{"compound": "H₃PO₄-assisted hydrolysis of the Si–N bond in the silicon nitride cluster model Si(NHSiH₃)₂(NH₂)-NH₂ in aqueous solution", "system": "3 further explicit waters, etchant at 1 mol/L, associative path", "method": "PBE0-D3(BJ)/SMD//B3LYP-D4", "remark": "this method missed its lab check", "Gibbs free energy of the reactant complex relative to the separated reactants at 25 °C [kJ mol⁻¹]": -12.8, "ΔG_TS1 relative to the sum of the isolated reactants (Si–O bond making, T = 25 °C) [kJ mol⁻¹]": 11.9, "ΔG(INT1, adduct) at 25 °C relative to separated reactants [kJ mol⁻¹]": -32.5, "G(TS2, 2 H transfers) − G(separated reactants) at 25 °C [kJ mol⁻¹]": -23.6, "Gibbs energy ΔG of the 2nd intermediate (addition complex) relative to the infinitely separated reactants at 25 °C [kJ mol⁻¹]": -54.7, "TS3 free energy referenced to the free reactants (Si-O bond making, 25 °C) [kJ mol⁻¹]": -13.1}
{"compound": "hydrolytic cleavage of the indium–nitrogen bond of the InN model compound In(OH)F(H₂O)-NHIn(OH)₂(H₂O) by H2O in an aqueous medium", "system": "3 further explicit waters, in pure water, hydrolysis", "method": "ωB97M-V/C-PCM//B3LYP-D4", "remark": "this method missed its lab check; includes the metal's uptake of water; the metal may hold too few waters; forms with a further bridge, which can be much lower, were left out", "Gibbs free energy of the reactant complex relative to the separated reactants at 25 °C [kJ mol⁻¹]": -50.5, "ΔG(separated reactants → TS) at 25 °C for In–N rupture [kJ mol⁻¹]": 20.3, "ΔG of the product complex vs. separated reactants (25 °C) [kJ mol⁻¹]": -63.0}
{"compound": "aqueous cleavage of the Si-O bond of Si(OH)3-OAl(OH)3⁻ (a cluster model of a silicate of Al) by F⁻", "system": "3 further explicit waters, etchant at 1 mol/L, associative path", "method": "PBE0-D3(BJ)/SMD//B3LYP-D4", "remark": "this method missed its lab check; continuum solvation is poor at so high a charge; includes the metal's uptake of water; the metal may hold too few waters; forms with a further bridge, which can be much lower, were left out", "Gibbs free energy of the reactant complex relative to the separated reactants at 25 °C [kJ mol⁻¹]": 13.2, "ΔG_TS1 relative to the sum of the isolated reactants (Si–F bond making, T = 25 °C) [kJ mol⁻¹]": 66.1, "ΔGIM relative to the sum of the isolated reactants (adduct intermediate, T = 25 °C) [kJ mol⁻¹]": 62.8, "G_rel of the second TS (Si–O bond rupture with 2 H transfers, 25 °C, isolated reactants = 0) [kJ mol⁻¹]": 97.7, "ΔG of the product complex vs. separated reactants (25 °C) [kJ mol⁻¹]": 51.4}
{"compound": "splitting of Si(OH)₃-OH at its Si-O bond by NH₃ with water as the solvent", "system": "3 further explicit waters, etchant at 1 mol/L, associative path", "method": "ωB97M-V/SMD//B3LYP-D4", "remark": "this method missed its lab check", "Gibbs free energy of the reactant complex relative to the separated reactants at 25 °C [kJ mol⁻¹]": 12.6, "ΔG_TS1 relative to the sum of the isolated reactants (Si–N bond making, T = 25 °C) [kJ mol⁻¹]": 54.1, "ΔG(INT1, adduct) at 25 °C relative to separated reactants [kJ mol⁻¹]": 41.7, "Gibbs energy ΔG of the 2nd intermediate (addition complex) relative to the infinitely separated reactants at 25 °C [kJ mol⁻¹]": 110.5, "ΔG of the product complex vs. separated reactants (25 °C) [kJ mol⁻¹]": 45.0}
{"compound": "the aqueous cleavage of the Si-N bond of Si(NH2)2-NH in the ring Si(NH2)2NH(SiH2NH) (a cluster model of silicon nitride) by H3PO4", "system": "3 further explicit waters, etchant at 1 mol/L, associative path", "method": "LC-ωPBE-D3(BJ)/SMD//B3LYP-D4", "remark": "this method missed its lab check", "Gibbs free energy of the reactant complex relative to the separated reactants at 25 °C [kJ mol⁻¹]": -8.0, "ΔG_TS1 relative to the sum of the isolated reactants (Si–O bond making, T = 25 °C) [kJ mol⁻¹]": 6.3, "ΔG(INT1, adduct) at 25 °C relative to separated reactants [kJ mol⁻¹]": -39.3, "Gibbs energy ΔG of the 2nd intermediate (addition complex) relative to the infinitely separated reactants at 25 °C [kJ mol⁻¹]": -97.4, "ΔG(separated reactants → Si-N cleavage TS3) at 25 °C [kJ mol⁻¹]": -92.7, "ΔG of the product complex vs. separated reactants (25 °C) [kJ mol⁻¹]": -170.0}
{"compound": "aqueous cleavage of the Ge-H bond of GeH(GeH3)2-H (a cluster model of germanium) by water (helped by NH3)", "system": "3 further explicit waters, etchant at 1 mol/L, direct path with no adduct", "method": "ωB97M-V/SMD//B3LYP-D4", "remark": "this method missed its lab check", "Gibbs free energy of the reactant complex relative to the separated reactants at 25 °C [kJ mol⁻¹]": 25.9, "ΔG(separated reactants → TS) at 25 °C for Ge–H rupture accompanied by Ge–O formation and H transfer [kJ mol⁻¹]": 149.1, "ΔG of the product complex vs. separated reactants (25 °C) [kJ mol⁻¹]": 25.5}
{"compound": "cleavage of the Si–N bond of the silicon nitride cluster model Si(OH)₃-NH₂ by H₃PO₄ in aqueous solution", "system": "1 further explicit water, etchant at 1 mol/L, associative path", "method": "LC-ωPBE-D3(BJ)/SMD//B3LYP-D4", "remark": "this method missed its lab check", "Gibbs free energy of the reactant complex relative to the separated reactants at 25 °C [kJ mol⁻¹]": -17.2, "ΔG_TS1 relative to the sum of the isolated reactants (Si–O bond making, T = 25 °C) [kJ mol⁻¹]": -5.2, "ΔGIM relative to the sum of the isolated reactants (adduct intermediate, T = 25 °C) [kJ mol⁻¹]": -41.8, "relative Gibbs energy of TS2 (Si-N cleavage and H transfer, 25 °C, separated reactants = 0) [kJ mol⁻¹]": -12.0, "ΔG of the product complex vs. separated reactants (25 °C) [kJ mol⁻¹]": -79.5}
{"compound": "reaction [Ga(OH)₃–OSi(OH)₃]⁻(aq) + HF(aq) (Ga–O cleavage, Ga silicate cluster model)", "system": "3 further explicit waters, etchant at 1 mol/L, a path on which the metal first binds the new group", "method": "ωB97M-V/SMD//B3LYP-D4", "remark": "this method missed its lab check; includes the metal's uptake of water; the metal may hold too few waters; forms with a further bridge, which can be much lower, were left out", "Gibbs free energy of the reactant complex relative to the separated reactants at 25 °C [kJ mol⁻¹]": -7.2, "ΔG_TS1 relative to the sum of the isolated reactants (Ga–F bond making, T = 25 °C) [kJ mol⁻¹]": 19.5, "G_rel of the 1st intermediate (intact bond, new metal-bound group other than H2O, T = 25 °C, referenced to separated reactants) [kJ mol⁻¹]": -24.2, "G(TS2, 2 H transfers) − G(separated reactants) at 25 °C [kJ mol⁻¹]": 32.5, "ΔG(separated reactants → Int2) at 25 °C, with the bond still intact and a new ligand other than water on the metal [kJ mol⁻¹]": 3.8, "ΔG of the product complex vs. separated reactants (25 °C) [kJ mol⁻¹]": -8.1}
{"compound": "the aqueous oxidation of the Ge-Si bond of Ge(OSiH3)(SiH3)2-SiH3 (a cluster model of SiGe under its native oxide) by HO2⁻", "system": "3 further explicit waters, etchant at 1 mol/L, multistep oxidation", "method": "ωB97M-V/C-PCM//B3LYP-D4", "remark": "this method missed its lab check", "Gibbs free energy of the reactant complex relative to the separated reactants at 25 °C [kJ mol⁻¹]": 27.7, "ΔG(INT1, adduct) at 25 °C relative to separated reactants [kJ mol⁻¹]": -2.7, "Gibbs energy of the second transition state relative to the separated reactants (Si-O forms and Ge-O breaks, 25 °C) [kJ/mol]": 10.5, "Gibbs energy of the second intermediate relative to the separated reactants (with the bond whole, 25 °C) [kJ/mol]": -12.3, "Gibbs energy of the third transition state relative to the separated reactants (Ge-O forms, Ge-Si breaks, O-O breaks and H transfer, 25 °C) [kJ/mol]": 11.6, "ΔG of the product complex vs. separated reactants (25 °C) [kJ mol⁻¹]": -437.8}
{"compound": "the aqueous cleavage of the Si-Si bond of SiHF2-SiH3 (a cluster model of silicon) by HF", "system": "3 further explicit waters, etchant at 1 mol/L, associative path", "method": "DLPNO-CCSD(T)/CBS//B3LYP-D4 plus ωB97M-V/SMD solvation", "remark": "this method missed its lab check", "Gibbs free energy of the reactant complex relative to the separated reactants at 25 °C [kJ mol⁻¹]": 25.9, "Gibbs free energy of the first transition state (Si-F bond formation and 2 H transfers) relative to the separated reactants at 25 °C [kJ mol⁻¹]": 36.0, "ΔGIM relative to the sum of the isolated reactants (adduct intermediate, T = 25 °C) [kJ mol⁻¹]": 20.8, "ΔG(separated reactants → TS2) at 25 °C (H transfer with Si–Si bond breaking) [kJ mol⁻¹]": 86.0, "ΔG of the product complex vs. separated reactants (25 °C) [kJ mol⁻¹]": -90.9}
{"compound": "aqueous cleavage of the Sn-O bond of Sn(OH)3-OIn(OH)2(H2O) (a cluster model of an oxide of In, Ga, Zn or Sn, such as IGZO or ITO) by H3PO4", "system": "3 further explicit waters, etchant at 1 mol/L, a path on which the metal first binds the new group", "method": "LC-ωPBE-D3(BJ)/SMD//B3LYP-D4", "remark": "this method missed its lab check; includes the metal's uptake of water; the metal may hold too few waters; forms with a further bridge, which can be much lower, were left out", "Gibbs free energy of the reactant complex relative to the separated reactants at 25 °C [kJ mol⁻¹]": -109.2, "ΔG_TS1 relative to the sum of the isolated reactants (Sn–O bond making, T = 25 °C) [kJ mol⁻¹]": -73.4, "G_rel of the 1st intermediate (intact bond, new metal-bound group other than H2O, T = 25 °C, referenced to separated reactants) [kJ mol⁻¹]": -122.2, "ΔG_TS2 relative to the free reactants (Sn-O bond forming, T = 25 °C) [kJ mol⁻¹]": -103.9, "ΔG(separated reactants → Int2) at 25 °C, with the bond still intact and a new ligand other than water on the metal [kJ mol⁻¹]": -131.1, "ΔG(separated reactants → Sn-O cleavage TS3) at 25 °C [kJ mol⁻¹]": -60.0}
{"compound": "HF₂⁻ attack on cluster-modeled low-k organosilicate (Si(CH₃)₃-OH) in water with Si-O bond rupture", "system": "3 further explicit waters, etchant at 1 mol/L, direct path with no adduct", "method": "ωB97M-V/SMD//B3LYP-D4", "remark": "this method missed its lab check", "Gibbs free energy of the reactant complex relative to the separated reactants at 25 °C [kJ mol⁻¹]": 20.7, "free-energy barrier from the separated reactants for Si–F bond formation and Si–O bond cleavage with hydrogen transfer at 25 °C [kJ mol⁻¹]": 77.4, "ΔG of the product complex vs. separated reactants (25 °C) [kJ mol⁻¹]": 18.2}
{"compound": "the aqueous oxidation of the Si-Si bond of Si(SiH3)F2-SiH3 (a cluster model of silicon) by HO2⁻", "system": "3 further explicit waters, etchant at 1 mol/L, multistep oxidation", "method": "DLPNO-CCSD(T)/CBS//B3LYP-D4 plus ωB97M-V/SMD solvation", "remark": "this method missed its lab check", "Gibbs free energy of the reactant complex relative to the separated reactants at 25 °C [kJ mol⁻¹]": 26.8, "ΔG(INT1, adduct) at 25 °C relative to separated reactants [kJ mol⁻¹]": 14.3, "Gibbs energy of the second transition state relative to the separated reactants (Si-O forms and Si-O breaks, 25 °C) [kJ/mol]": 19.0, "Gibbs energy of the second intermediate relative to the separated reactants (with the bond whole, 25 °C) [kJ/mol]": 14.9, "Gibbs energy of the third transition state relative to the separated reactants (Si-O forms and Si-O breaks, 25 °C) [kJ/mol]": 23.1, "Gibbs free energy change for forming the third intermediate (adduct) from the isolated reactants at 25 °C [kJ mol⁻¹]": -42.3}
{"compound": "the aqueous cleavage of the Si-O bond of SiF2-O in the ring SiF2O(SiH2O)2 (a cluster model of strained SiO2) by water", "system": "3 further explicit waters, in pure water, associative path", "method": "ωB97M-V/SMD//B3LYP-D4", "remark": "this method missed its lab check", "Gibbs free energy of the reactant complex relative to the separated reactants at 25 °C [kJ mol⁻¹]": 16.3, "ΔG_TS1 relative to the sum of the isolated reactants (Si–O bond making, T = 25 °C) [kJ mol⁻¹]": 35.7, "ΔG(INT1, adduct) at 25 °C relative to separated reactants [kJ mol⁻¹]": 30.5, "free energy of the hydrogen-transfer transition state TS2 with respect to the isolated reactants at 25 °C [kJ mol⁻¹]": 32.6, "Gibbs energy ΔG of the 2nd intermediate (addition complex) relative to the infinitely separated reactants at 25 °C [kJ mol⁻¹]": 32.4, "free energy of the third transition state (Si-O bond breaking with hydrogen transfer) with respect to the isolated reactants at 25 °C [kJ mol⁻¹]": 36.3}
{"compound": "OH⁻-induced cleavage in water of the Si-Cl bond of Si(OSiH₃)₂(OH)-Cl (a model cluster for SiO₂ containing Cl residues)", "system": "3 further explicit waters, etchant at 1 mol/L, direct path with no adduct", "method": "PBE0-D3(BJ)/SMD//B3LYP-D4", "remark": "this method missed its lab check", "Gibbs free energy of the reactant complex relative to the separated reactants at 25 °C [kJ mol⁻¹]": -30.6, "Gibbs free energy of the transition state (Si–O formation, Si–Cl cleavage, 3 H transfers) relative to the separated reactants at 25 °C [kJ mol⁻¹]": 23.0, "ΔG of the product complex vs. separated reactants (25 °C) [kJ mol⁻¹]": -112.7}
{"compound": "aqueous oxidation of the Si-Si bond of Si(SiH3)F2-SiH3 (a cluster model of silicon) by H2O2 with H3O⁺", "system": "3 further explicit waters, etchant at 1 mol/L, its parts already together, multistep oxidation", "method": "ωB97M-V/C-PCM//B3LYP-D4", "remark": "this method missed its lab check", "Gibbs free energy of the reactant complex relative to the separated reactants at 25 °C [kJ mol⁻¹]": 23.0, "ΔGIM relative to the sum of the isolated reactants (adduct intermediate, T = 25 °C) [kJ mol⁻¹]": 65.3, "Gibbs free energy of TS2 (Si–O formation, Si–Si and O–O cleavage, H transfer) relative to the separated reactants at 25 °C [kJ mol⁻¹]": 105.2, "ΔG of the product complex vs. separated reactants (25 °C) [kJ mol⁻¹]": -543.1}